Calculated properties

Within r2SCAN+rVV10 and r2SCAN, Cs4 O5 Sb2 [#8] is found to have a vibrational frequency with the highest IR intensity of 616 cm^-1, an integrated molar absorption coefficient of the strongest IR band of 1355 km/mol, an IR intensity summed over all modes of 4345 km/mol and a largest ωLO among the polar modes of 727 cm^-1.